Simulation summary

crystal  case  functional  remark  KIE (kH/kD) of the forward reaction at 125 °C  KIE (kH/kD) of the forward reaction at 400 °C
an O vacancy near the interface of HfO2/SiO2 on Si0.75Ge0.25(001) strained to Si  0.3 Å into the Si0.75Ge0.25 from interface 1, the upper (001) face of Si0.75Ge0.25 against SiO2, total charge 0, reaction: Si-Si + H2S → Si-SH + H-Si  r²SCAN + harmonic transition-state theory  one path at one site in one model; an end point may not be fully relaxed; more than one step, with one saddle converged; only H's modes are counted; no tunnelling; not checked against measurements  3.5  2.2